First-principles data

Within PBE, the lutetium bismuth phosphide Lu4Bi3P (Pm-3m, no. 221) (remark: doubtful) is found to have a shear modulus (VRH average) of 32.21 GPa, an E_Hill of 82.13 GPa, a c11 of 142.3 GPa, a c12 of 20.09 GPa, a c44 of 20.35 GPa and a polycrystalline Poisson's ratio ν (Hill average) of 0.275.